Simulation summary

compound	system	theory	remark	result
the reaction CH3C(C)CHC* + O* → CH2C(C)CHC* + OH* on Ru(0001)	-	rev-vdW-DF2	not checked against measurements	reaction energy E_rxn, non-interacting separate adsorbates 0.64 eV
a-SiO2 with an OH site density of 4.1 sites/nm²	reaction OH* + iPrOH → OiPr* + H2O (iPrOH = isopropanol), 1.45 nm² surface unit cell	rev-vdW-DF2//r2SCAN+rVV10	not checked against measurements; one patch of a glass that a learned potential made; the slab has a lower form	ΔE_r for non-interacting reactants going to non-interacting products -0.14 eV
amorphous Al2O3 with 7.2 OH per nm²	reaction O-H* + MoCl5 → O-MoCl4* + HCl at a full inhibitor layer of butylsilane (bound by SiH3(nBu) + H* → SiC4H11* + H2; 2.7 per nm²), 1.11 nm² cell	rev-vdW-DF2//r2SCAN+rVV10	not checked against measurements; one patch of a glass that a learned potential made; the separated products may be too high; the slab has a lower form	ΔE_r for non-interacting reactants going to non-interacting products -0.20 eV
reaction MoCp(CO)(NO)* → MoCp(CO)* + NO* on Mo(111)	-	RPBE//rev-vdW-DF2	this method puts whole depositions too far uphill	reaction energy E_rxn, non-interacting separate adsorbates 0.21 eV
COH* → CO* + H* step on the Ni-terminated δ-Ni2Si(100) slab (axes b < a < c)	-	RPBE//rev-vdW-DF2	not checked against measurements	reaction energy E_rxn, non-interacting separate adsorbates -1.72 eV
the reaction HI* → H* + I* on Al-terminated γ-TiAl(110)	-	rev-vdW-DF2	not checked against measurements	reaction energy E_rxn, non-interacting separate adsorbates -1.74 eV
a-HfO2 with an OH site density of 6.7 sites/nm²	reaction [C6H6N]* + Hf(MeCp)2Me2 → Me* + [C6H6N]Hf(MeCp)2Me (Hf(MeCp)2Me2 = dimethylbis(methylcyclopentadienyl)hafnium) at a full inhibitor layer of aniline (bound by aniline + OH* → C6H6N* + H2O; 4.2 per nm²), less one molecule per cell,, 1.19 nm² surface unit cell	optB88-vdW//r2SCAN+rVV10	not checked against measurements; one patch of a glass that a learned potential made	reaction energy from the separated reactants to the adsorbed products -0.75 eV; ΔE_r for non-interacting reactants going to non-interacting products 0.75 eV
the reaction Al(acac)* → Al* + acac* on Al/Rh-terminated RhAl(110)	acac: acetylacetonate	r2SCAN+rVV10//rev-vdW-DF2	this method puts whole depositions too far uphill	reaction energy E_rxn, non-interacting separate adsorbates 1.57 eV
elementary step W(cyclo[CCHCHCHCH])(ads) → W(ads) + cyclo[CCHCHCHCH](ads) on the W(110) surface	-	optB88-vdW//rev-vdW-DF2	this method puts whole depositions too far uphill	reaction energy E_rxn, non-interacting separate adsorbates 0.05 eV
surface decomposition of SiBr3I* to SiBr2I* + Br* on the Si termination of TiSi2(111) in the C54 phase	-	rev-vdW-DF2	not checked against measurements	reaction energy E_rxn, non-interacting separate adsorbates -1.14 eV
the reaction CH3CHI* → CH3CH* + I* on Cu(111)	-	rev-vdW-DF2	not checked against measurements	reaction energy E_rxn, non-interacting separate adsorbates -0.70 eV
the reaction BHN(C(CH3)(NCH3))(CH3)* → BN(C(CH3)(NCH3))(CH3)* + H* on Co(0001)	-	rev-vdW-DF2	not checked against measurements	reaction energy E_rxn, non-interacting separate adsorbates -0.27 eV
amorphous Si3N4, surface groups: 4.3 NH2/nm² + 4.3 NH/nm²	reaction Mo(cht)(CO)3 → Mo(cht)(CO)2* + CO (Mo(cht)(CO)3 = tricarbonyl(cycloheptatriene)molybdenum) at a full inhibitor layer of butanal (bound by butanal → C4H8O*; 0.9 per nm²), 1.16 nm² surface unit cell	optB88-vdW//r2SCAN+rVV10	not checked against measurements; its edge-sharing tetrahedra may be unusually reactive; one patch of a glass that a learned potential made; the slab has a lower form	reaction energy from the separated reactants to the adsorbed products -0.23 eV; ΔE_r for non-interacting reactants going to non-interacting products 0.07 eV
cleavage of iodine from surface-bound CH3I, with CH3 and I both staying adsorbed, on Mo3Si(110) terminated by silicon	-	r2SCAN+rVV10//rev-vdW-DF2	not checked against measurements	reaction energy E_rxn, non-interacting separate adsorbates -1.20 eV
CH3NH* → CH3* + NH* on Rh(111)	-	RPBE//rev-vdW-DF2	not checked against measurements	reaction energy E_rxn, non-interacting separate adsorbates -0.01 eV
the reaction Co(Me-amd)2* + H* → Co(Me-amd)* + HMe-amd* on Al/Co-terminated CoAl(110)	HMe-amd: N,N'-dimethylacetamidine, Me-amd: N,N'-dimethylacetamidinate	optB88-vdW//rev-vdW-DF2	this method puts whole depositions too far uphill	reaction energy E_rxn, non-interacting separate adsorbates 0.49 eV
CH2CHCHCHO* + O* → CH2CHCHCO* + OH* on Ir(211)	-	rev-vdW-DF2	not checked against measurements	reaction energy E_rxn, non-interacting separate adsorbates 0.31 eV
dissociation of adsorbed CH2CCHCCH into adsorbed CH2CCHC and CH on Ni/Si-terminated NiSi(010) (lattice parameters b < a < c)	-	rev-vdW-DF2	not checked against measurements	reaction energy E_rxn, non-interacting separate adsorbates 0.19 eV
dissociation of Ta(cyclo[CCHCHCHCH])* into Ta* and cyclo[CCHCHCHCH]* on the Si-terminated TaSi2(10-12) surface	-	RPBE//rev-vdW-DF2	this method puts whole depositions too far uphill	reaction energy E_rxn, non-interacting separate adsorbates 2.11 eV
dissociation of adsorbed SiHF3 into adsorbed SiF3 and an adsorbed H atom on Si-terminated MnP-type RhSi(011) (axes b < a < c)	-	RPBE//rev-vdW-DF2	not checked against measurements	reaction energy E_rxn, non-interacting separate adsorbates -0.64 eV
OSG (SiCOH) with one methyl group per three Si atoms (modeled as Si30C10O55H30)	reaction Si-CH3 + H2O → Si-OH + CH4 of one molecule with one Si-CH3 bond, lowest-lying among such bonds considered	rev-vdW-DF2 on r2SCAN+rVV10 geometries	the same calculation in r2SCAN+rVV10 missed its lab check on reaction energies; the glass is a bond-switching model	energy change on reaction (starting from the free gas and the empty glass, by-product lost to the gas phase, negative if energetically favoured) -1.35 eV
clean GaN(10-10) surface	reaction NH3(g) → NH2* + H* (dissociative adsorption; NH2 goes to the Al atom and H to the N atom) at two bonded surface atoms (bare Al and bare N), surface cell area 1.32 nm²	ωB97M-V//r2SCAN+rVV10	not checked against measurements; a state may be no true minimum	E(product) − E(separated reactants) -2.34 eV
O* + NH2* → OH* + NH* on Si-terminated CoSi2(111)	-	rev-vdW-DF2	not checked against measurements	reaction energy E_rxn, non-interacting separate adsorbates 0.58 eV
Cu2O(100) surface bearing 5.6 bridging OH groups per nm², representing the native oxide of copper	reaction Ru(cymene)(chd) → C16H21Ru* + H* (by C-H scission; Ru(cymene)(chd) = (1,3-cyclohexadiene)(p-cymene)ruthenium), 1.43 nm² surface unit cell	r2SCAN+rVV10	not checked against measurements	reaction energy from the separated reactants to the adsorbed products 0.08 eV
MoO2Cl2* dissociation to MoOCl2* + O* over the hexagonal MoSi2(10-11) surface with Si termination	-	RPBE//rev-vdW-DF2	this method puts whole depositions too far uphill	reaction energy E_rxn, non-interacting separate adsorbates -0.49 eV
reaction MoCl* → Mo* + Cl* on Mo/N-terminated β-Mo2N(001)	-	r2SCAN+rVV10//rev-vdW-DF2	this method puts whole depositions too far uphill	reaction energy E_rxn, non-interacting separate adsorbates 0.54 eV
elementary reaction *Al(Me-amd)(C2H5)2 → *Al(Me-amd)(C2H5) + *C2H5 on IrAl(110) (Al/Ir termination)	Me-amd: N,N'-dimethylacetamidinate	r2SCAN+rVV10//rev-vdW-DF2	this method puts whole depositions too far uphill	reaction energy E_rxn, non-interacting separate adsorbates -0.58 eV
surface step HI* + O* → OH* + I* over Co/Si-terminated CoSi(100)	-	rev-vdW-DF2	not checked against measurements	reaction energy E_rxn, non-interacting separate adsorbates -1.22 eV
cleavage of hydrogen from surface-bound TaHF4, with TaF4 and H both staying adsorbed, on Al3Ta(110) terminated by aluminum	-	rev-vdW-DF2	this method puts whole depositions too far uphill	reaction energy E_rxn, non-interacting separate adsorbates 0.30 eV
surface reaction CH3CH(CH3)OH_ads → CH3C(CH3)OH_ads + H_ads on single-crystal Ni(111)	-	r2SCAN+rVV10//rev-vdW-DF2	not checked against measurements	reaction energy E_rxn, non-interacting separate adsorbates 0.15 eV
the reaction TiH* → Ti* + H* on N/Ti-terminated TiN(100)	-	r2SCAN+rVV10//rev-vdW-DF2	this method puts whole depositions too far uphill	reaction energy E_rxn, non-interacting separate adsorbates 1.07 eV